DFT results

B₆ScTi₂ (P6/mmm, no. 191), on the lattice of ScV2B6 by r2SCAN+rVV10 → calculated band gap 0.00 eV
In2AlBN4 (R3m) by DFT-HSE06 → calculated band gap 1.74 eV
uranium nitride bromide (P4/nmm, no. 129) by HSE06+D3(BJ) (remark: doubtful) → calculated band gap 0.74 eV
Hg₂S₆SnZn₃ (P1, no. 1), -3.6% uniaxial strain along [100] by DFT-r2SCAN → calculated band gap 0.64 eV
iridium(IV) fluoride (Fdd2, no. 43), at 2.5 GPa by HSE12s → calculated band gap 2.23 eV
Pb₄SSe₂Te (R3m, no. 160), R3m order with 30% unlike pairs by DFT-HSE06 → calculated band gap 0.87 eV
HfS₃SeW (R3m, no. 160), on the lattice of TiWS3Se by HISS → calculated band gap 0.00 eV
N₃Sc₂Ti (P3̄m1, no. 164) by TM → calculated band gap 0.00 eV
Cu₂Mg₄Pd (R3̄m, no. 166) by HISS → calculated band gap 0.00 eV
Ni₅Sc₄Y (P4/mmm, no. 123) by vdW-DF2 → calculated band gap 0.00 eV
Bi₂O₆Te (Cmce, no. 64), at 3 GPa by DFT-HSE06 → calculated band gap 2.86 eV
Mg₄SSe₂Te (I4̄2m, no. 121) by DFT-PBEsol → calculated band gap 2.37 eV